{"compound": "gas-phase EI fragmentation pathway MoBr₂(CO)₂ + e⁻ → MoBr(CO)₂ + Br⁺ + 2e⁻", "method": "r²SCAN-D4//ωB97X-D3(BJ)", "remark": "not checked against measurements; a ground state's spin is unsure", "thermochemical threshold energy at 0 K [eV]": 15.47}
{"compound": "adsorbate-free CoSi₂(111) cut to expose an intact Si-Co-Si sandwich layer", "system": "Si atom (in C2H8NSi; bonded to 2 H and N, and to Co of the surface) of reacted SiH3(NMe2) (split into C2H8NSi (on Co and Si) and H (on Co and Si)), coverage 0.91 per nm²", "method": "RPBE ΔSCF on r²SCAN+rVV10 geometries", "remark": "not checked against measurements; other products may be lower", "core-level Si 2p3/2 binding-energy shift (relative to Si bonded to 3 H and N in gaseous SiH3(NMe2), after adding the adsorbate-free surface's work function) [eV]": -1.40}
{"compound": "amorphous InGaZnO4 (cooled at 270 K/ps)", "system": "O atom (bonded to 1 Ga and 2 Zn at 1.83 to 1.91 Å), defect-free, quenched sample 3", "method": "HSE06 on r²SCAN geometries", "remark": "such values missed their lab check; a learned potential made the glass", "quadrupole coupling C_Q of ¹⁷O [MHz]": 5.33}
{"compound": "reactant complex of the gas-phase reaction HfCp2Cl2 + HOSiH2OSiH2OH → Hf(OSiH2OSiH2OH)Cp2Cl + HCl", "system": "singlet; path: proton relay through the neighboring OH; second reactant: a molecular model of a pair of neighbouring silanols; surface modeled: silica", "method": "ωB97X-D3(BJ)", "Hf-Cl distance (bond that the reaction breaks) [Å]": 2.43, "Hf-Cl Mayer bond order (bond that the reaction breaks)": 0.92, "H-O distance (bond that the reaction breaks) [Å]": 0.97, "Hf-O distance (bond that the reaction forms) [Å]": 4.37, "Hf-O Mayer bond order (bond that the reaction forms)": 0.00, "H-Cl distance (bond that the reaction forms) [Å]": 2.29}